Simulation summary

WSe2, atomically thin sheet by CHGNet 0.3.0 (machine-learned potential) → mean in-plane Young's modulus of the sheet 71.08 N/m
Cs2Se, atomically thin sheet by DFT-PBEsol → mean in-plane Young's modulus of the sheet 8.04 N/m
PtTe2, atomically thin sheet by DFT-PBE → mean in-plane Young's modulus of the sheet 58.04 N/m
WSTe, atomically thin sheet by PET-OMat-S (machine-learned potential) → mean in-plane Young's modulus of the sheet 103.2 N/m
PbTe, atomically thin sheet by PET-MAD-S 1.6 (machine-learned potential) → mean in-plane Young's modulus of the sheet 34.86 N/m
ZrHfP2Cl2, atomically thin sheet by DFT-r2SCAN → mean in-plane Young's modulus of the sheet 59.50 N/m
ordered AlSe0.5S0.5, atomically thin sheet by DFT-PBEsol → mean in-plane Young's modulus of the sheet 76.30 N/m
Sb2Se3, atomically thin sheet by PET-OMAD-S+D3(BJ) (machine-learned potential) → mean in-plane Young's modulus of the sheet 45.09 N/m
AlBAs2, atomically thin sheet by RPBE+D3 → mean in-plane Young's modulus of the sheet 71.25 N/m
HfO2, atomically thin sheet by MACE-MPA-0 (machine-learned potential) → mean in-plane Young's modulus of the sheet 132.3 N/m
ZnCl2, atomically thin sheet by PET-MAD-S 1.6 (machine-learned potential) → mean in-plane Young's modulus of the sheet 37.22 N/m
ordered GaSe0.5S0.5, atomically thin sheet by PBE+D3(BJ) → mean in-plane Young's modulus of the sheet 71.14 N/m
PbBi2Se4, atomically thin sheet by DFT-PBEsol → mean in-plane Young's modulus of the sheet 81.67 N/m
PbBr2, atomically thin sheet by DFT (LDA) → mean in-plane Young's modulus of the sheet 14.16 N/m
TiSeTe, sheet by SevenNet-l3i5 (machine-learned potential) → mean in-plane Young's modulus of the sheet 34.42 N/m
ordered Hg0.5Zn0.5I2, atomically thin sheet by DFT (LDA) → mean in-plane Young's modulus of the sheet 26.22 N/m
WSeTe, sheet by DFT-PBE → mean in-plane Young's modulus of the sheet 101.6 N/m
GeSc2SeTe3, atomically thin sheet by DFT-PBEsol → mean in-plane Young's modulus of the sheet 83.30 N/m
Sb2S3, atomically thin sheet by DFT-PBE → mean in-plane Young's modulus of the sheet 71.64 N/m
WNbSTe3, sheet by PET-OMAD-S (machine-learned potential) → mean in-plane Young's modulus of the sheet 67.92 N/m
MoSSe, atomically thin sheet by DFT-PBE → mean in-plane Young's modulus of the sheet 112.8 N/m
HfZrN2Br2, sheet by DFT (LDA) → mean in-plane Young's modulus of the sheet 143.4 N/m
FeTaSe4, atomically thin sheet by PET-OMat-S (machine-learned potential) → mean in-plane Young's modulus of the sheet 62.55 N/m
WS2, atomically thin sheet by rev-vdW-DF2 → mean in-plane Young's modulus of the sheet 146.2 N/m